Simulation summary

RhBr + Cl⁺ + 2e⁻ channel in the electron ionization of gas-phase RhClBr
functional: ωB97M-V//ωB97X-D3(BJ)
remark: not checked against measurements
thermochemical threshold energy at 0 K: 15.96 eV

gas-phase dissociative electron attachment e⁻ + Co(MeCp)(CO) → Co(MeCp)⁻ + CO
functional: PBE0-D3(BJ)//ωB97X-D3(BJ)
remark: not checked against measurements
thermochemical threshold energy at 0 K: 1.39 eV

gas-phase dissociative electron attachment e⁻ + InBr3(PMe3) → InBr2(PMe3)⁻ + Br
functional: PBE0-D3(BJ)//ωB97X-D3(BJ)
remark: not checked against measurements
thermochemical threshold energy at 0 K: 0.98 eV

gas-phase dissociative electron attachment e⁻ + InMeI → InI + CH3⁻
functional: PBE0-D3(BJ)//ωB97X-D3(BJ)
remark: not checked against measurements
thermochemical threshold energy at 0 K: 0.76 eV

gas-phase DEA reaction HfFCl + e⁻ → HfF⁻ + Cl
functional: r2SCAN-D4//ωB97X-D3(BJ)
remark: not checked against measurements
thermochemical threshold energy at 0 K: 4.91 eV

gas-phase ion-pair formation e⁻ + MgMe2 → MgMe⁺ + CH3⁻ + e⁻
functional: B2GP-PLYP-D3(BJ)//ωB97X-D3(BJ)
remark: not checked against measurements
thermochemical threshold energy at 0 K: 9.28 eV

gas-phase dissociative electron attachment e⁻ + BH2(SMe) → BH(SMe) + H⁻
functional: ωB97M-V//ωB97X-D3(BJ)
remark: not checked against measurements
thermochemical threshold energy at 0 K: 3.69 eV

gas-phase dissociative electron attachment e⁻ + SnF(dmamp) → SnF + dmamp⁻, dmamp: 1-dimethylamino-2-methyl-2-propoxo
functional: B2GP-PLYP-D3(BJ)//ωB97X-D3(BJ)
remark: not checked against measurements
thermochemical threshold energy at 0 K: 2.51 eV

the gas-phase ion-pair formation e⁻ + NH2I → NHI⁺ + H⁻ + e⁻
functional: r2SCAN-D4//ωB97X-D3(BJ)
remark: not checked against measurements; a ground state's spin is unsure
thermochemical threshold energy at 0 K: 12.60 eV

dissociative electron ionisation of an isolated SiH2F molecule into SiHF⁺, atomic hydrogen and 2 outgoing electrons
functional: CCSD(T)//ωB97X-D3(BJ)
remark: not checked against measurements
thermochemical threshold energy at 0 K: 11.94 eV

the gas-phase ion-pair formation e⁻ + IrH(chd) → Ir(chd)⁺ + H⁻ + e⁻, chd: 1,3-cyclohexadiene
functional: ωB97M-V//ωB97X-D3(BJ)
remark: not checked against measurements
thermochemical threshold energy at 0 K: 9.02 eV

gas-phase dissociative ionization e⁻ + Zn(SMe)2 → Zn(SMe)⁺ + SMe + 2 e⁻
functional: ωB97M-V//ωB97X-D3(BJ)
remark: not checked against measurements
thermochemical threshold energy at 0 K: 11.05 eV

the gas-phase dissociative electron attachment e⁻ + GaMe2(OiPr) → GaMe2⁻ + OiPr
functional: r2SCAN-D4//ωB97X-D3(BJ)
remark: not checked against measurements
thermochemical threshold energy at 0 K: 3.05 eV

gas-phase dissociative ionization e⁻ + Htriaz → CH3CHNNNHCH(CH3)2 + CH3⁺ + 2 e⁻, parent molecule: 1,3-diisopropyltriazene
functional: ωB97M-V//ωB97X-D3(BJ)
thermochemical threshold energy at 0 K: 12.70 eV

electron ionization of gaseous VO(OH)3 with neutral loss of VO(OH)2 to leave OH⁺ and 2 free electrons
functional: r2SCAN-D4//ωB97X-D3(BJ)
remark: not checked against measurements
thermochemical threshold energy at 0 K: 17.30 eV

GeHCl + H⁺ + 2e⁻ channel in the electron ionization of gas-phase GeH2Cl
functional: B2GP-PLYP-D3(BJ)//ωB97X-D3(BJ)
remark: not checked against measurements
thermochemical threshold energy at 0 K: 15.44 eV

the gas-phase ion-pair formation e⁻ + GaMe(OMe)2 → Ga(OMe)2⁺ + CH3⁻ + e⁻
functional: ωB97M-V//ωB97X-D3(BJ)
remark: not checked against measurements
thermochemical threshold energy at 0 K: 10.61 eV

gas-phase dissociative ionization e⁻ + AsH2(NEt2) → AsH2⁺ + NEt2 + 2 e⁻
functional: CCSD(T)//ωB97X-D3(BJ)
remark: not checked against measurements
thermochemical threshold energy at 0 K: 11.59 eV

gas-phase dissociative electron attachment e⁻ + MoMe2 → MoMe⁻ + CH3
functional: CCSD(T)//ωB97X-D3(BJ)
remark: not checked against measurements
thermochemical threshold energy at 0 K: 1.67 eV

gas-phase dissociative electron attachment e⁻ + AlMe2(CH2Ph) → AlMe(CH2Ph)⁻ + CH3
functional: B2GP-PLYP-D3(BJ)//ωB97X-D3(BJ)
remark: not checked against measurements
thermochemical threshold energy at 0 K: 2.32 eV

electron ionization of gaseous SnF(OH)2 with neutral loss of SnF(OH) to leave OH⁺ and 2 free electrons
functional: r2SCAN-D4//ωB97X-D3(BJ)
remark: not checked against measurements
thermochemical threshold energy at 0 K: 14.78 eV

the gas-phase dissociative ionization e⁻ + Hf(NMe2)2(OiPr) → Hf(NMe2)2 + OiPr⁺ (rearranged) + 2 e⁻
functional: B2GP-PLYP-D3(BJ)//ωB97X-D3(BJ)
remark: not checked against measurements
thermochemical threshold energy at 0 K: 10.71 eV

gas-phase dissociative electron attachment e⁻ + IrCp(C2Me2) → IrCp⁻ + MeC≡CMe, C2Me2: 2-butyne
functional: r2SCAN-D4//ωB97X-D3(BJ)
remark: not checked against measurements
thermochemical threshold energy at 0 K: 3.27 eV

dissociative electron ionisation of an isolated SiBr2I molecule into SiBrI⁺, atomic bromine and 2 outgoing electrons
functional: ωB97M-V//ωB97X-D3(BJ)
remark: not checked against measurements
thermochemical threshold energy at 0 K: 11.05 eV